Compound  Space group  Case  Method  Density of electronic states g(E) within roughly 0.4 eV on either side of the Fermi level [states/eV per atom]  Spin polarisation in the vicinity of the Fermi level [%]  net μ_spin per cell [μB]  Maximum spin magnetic moment on a single atom [μB]
O6 Ru1 Ti2 V1  R3  neutral Ti antisite on the Ru site (Ti(Ru)), cell size N_atoms = 40  GGA-PBEsol  0.632  31.22  7.883  1.494